At the HSE06 on r2SCAN geometries level, an H atom (neighbours Zn at 1.78 Å (which has 3 O); nearest O at 2.42 and 2.65 Å; H at 2.17 Å) with the most spin in its sphere at an O vacancy holding two H (charge +1; as two H on metals; the missing O was bonded to 1 In and 3 Zn; nearest metals Zn at 1.8 Å, In at 2.0 Å, Zn at 2.1 Å, Zn at 3.0 Å and Zn at 3.1 Å) in low-density amorphous InGaZnO₄ (4.75 g/cm³) (remark: a learned potential made the glass; the structure isn't a minimum in HSE06; this form is never the stable one in HSE06) shows a ¹H isotropic hyperfine coupling constant of 1104 MHz, a principal ¹H hyperfine coupling constant of least magnitude of 1101 MHz, a principal value of A(¹H) with the second-largest magnitude of 1103 MHz and a largest-magnitude principal value of the ¹H hyperfine tensor of 1107 MHz.